Calculated properties

A neutral bismuth self-interstitial in BiIn2Te in #166 (28-atom simulation cell, with respect to the elemental phases) was studied in PET-OMAD-S (machine-learned potential), where its defect formation enthalpy ΔHf equals 0.97 eV.

Within PET-OMat-S (machine-learned potential), a neutral In vacancy (site 6 of 7) in In7GaP7As in Pm (32-atom cell, from the pure elements) is found to have a defect formation enthalpy ΔHf of 3.84 eV.

Within DFT (r2SCAN), a neutral Te-on-Sb antisite (site 3 of 3) in a sheet of ScSbSe2Te (30-atom cell, from the pure elements) is found to have a defect formation enthalpy ΔHf of 1.34 eV.

Within PET-OMat-S (machine-learned potential), a neutral Al-on-As antisite (next to 3 Al and 1 In) in InAlPAs in R3m (32-atom cell, from the pure elements) is found to have a defect formation enthalpy ΔHf of 2.95 eV.

Within DFT-PBEsol, a neutral tellurium-on-lead antisite (site 2 of 4) in Cd3Pb4S5Te2 in #1 (28-atom simulation cell, with respect to the elemental phases) is found to have a defect formation enthalpy ΔHf of 1.39 eV.

Within DFT-PBEsol, a neutral magnesium vacancy defect in Ag3Mg3Pd2 in #189 (24-atom simulation cell, with respect to the elemental phases) is found to have a defect formation enthalpy ΔHf of 2.13 eV.

Within SevenNet-l3i5 (machine-learned potential), a neutral oxygen vacancy defect (site 1 of 7) in Cu3Ge5K2O14 in #2 (48-atom simulation cell, with respect to the elemental phases) is found to have a defect formation enthalpy ΔHf of 2.42 eV.

A neutral strontium vacancy defect in Ag9Mg2Sr in #166 (48-atom simulation cell, with respect to the elemental phases) was studied in DFT-PBEsol, where its defect formation enthalpy ΔHf equals 2.77 eV.

The neutral oxygen interstitial in F6GaNaSr in #149 (27-atom simulation cell, with respect to the elemental phases) was studied in DFT-PBEsol, where its defect formation enthalpy ΔHf equals 2.31 eV.

Within AM05, a neutral gallium-on-rhodium antisite in Ga2RhSc4Zn in #166 (32-atom simulation cell, with respect to the elemental phases) (remark: doubtful: it includes the strain energy of another functional's geometry) is found to have a defect formation enthalpy ΔHf of 0.36 eV.

Within MACE-MPA-0 (machine-learned potential), a neutral palladium vacancy defect (site 3 of 4) in CrCu2Pd9 in #123 (48-atom simulation cell, with respect to the elemental phases) (remark: not the ground state) is found to have a defect formation enthalpy ΔHf of 1.30 eV.

A neutral palladium-on-germanium antisite in GeHfPd in #186 (36-atom simulation cell, with respect to the elemental phases) was studied in DFT-PBEsol, where its defect formation enthalpy ΔHf equals 1.31 eV.

Within DFT-PBEsol, a neutral indium-on-magnesium antisite (next to 1 Ga, 8 In and 3 Mg) in GaIn5Mg4 in #2 (30-atom simulation cell, with respect to the elemental phases) is found to have a defect formation enthalpy ΔHf of 0.28 eV.

A neutral nitrogen vacancy defect (5-fold site) in BMg2N3Zn in #194 (42-atom simulation cell, with respect to the elemental phases) was studied in DFT (r2SCAN), where its defect formation enthalpy ΔHf equals 3.52 eV.

A neutral nickel vacancy defect (5-fold site) in HfNi2Si8Ti in #1 (36-atom simulation cell, with respect to the elemental phases) was studied in DFT (r2SCAN), where its defect formation enthalpy ΔHf equals 1.33 eV.

Within SCAN, a neutral O interstitial in InAl2AsSb2 in P1 (48-atom cell, from the pure elements) (remark: doubtful: it includes the strain energy of another functional's geometry) is found to have a defect formation enthalpy ΔHf of -2.03 eV.

Within OFR2, a neutral silicon self-interstitial in LaSi3Sr in #63 (30-atom simulation cell, with respect to the elemental phases) (remark: doubtful: it includes the strain energy of another functional's geometry) is found to have a defect formation enthalpy ΔHf of 2.33 eV.

Within r2SCAN+rVV10, a neutral nickel vacancy defect (site 1 of 2) in G-phase Al16Ni7Ti6 (29-atom simulation cell, with respect to the elemental phases) (remark: doubtful: it includes the strain energy of another functional's geometry) is found to have a defect formation enthalpy ΔHf of 1.86 eV.

Within hybrid DFT (HSE06), a neutral La vacancy in LaYSc2O6 in Pmn21 (40-atom cell, from the pure elements) is found to have a defect formation enthalpy ΔHf of 13.29 eV.

A neutral gallium vacancy defect in Au2GaSr5 in #69 (32-atom simulation cell, with respect to the elemental phases) was studied in r2SCAN+D3(BJ)-ATM (remark: doubtful: it includes the strain energy of another functional's geometry), where its defect formation enthalpy ΔHf equals 1.42 eV.

The neutral carbon interstitial in GaMg6Zn in #12 (32-atom simulation cell, with respect to the elemental phases) was studied in DFT-PBEsol, where its defect formation enthalpy ΔHf equals 0.84 eV.

A neutral molybdenum-on-tungsten antisite in C4Mo3W in #31 (32-atom simulation cell, with respect to the elemental phases) was studied in r2SCAN+SOC (remark: doubtful: it includes the strain energy of another functional's geometry), where its defect formation enthalpy ΔHf equals -0.02 eV.

Within MS-B86bl, a neutral copper vacancy defect (site 1 of 5) in Cu5Si in #8 (36-atom supercell, Cu-rich conditions) (remark: doubtful: it includes the strain energy of another functional's geometry) is found to have a defect formation enthalpy ΔHf of 0.78 eV.

Within hybrid DFT (HSE06), a neutral gallium vacancy defect in GaMgRh in #157 (27-atom simulation cell, with respect to the elemental phases) (remark: doubtful: it includes the strain energy of another functional's geometry) is found to have a defect formation enthalpy ΔHf of 1.81 eV.